Within LAK, Mg9ZnCd2O12 (space group C2/m) (remark: doubtful: it includes the strain energy of another functional's geometry) is found to have an excess enthalpy over a mechanical mixture of R-3m Mg3ZnO4 and R-3m Mg3CdO4 of 13.52 meV atom⁻¹.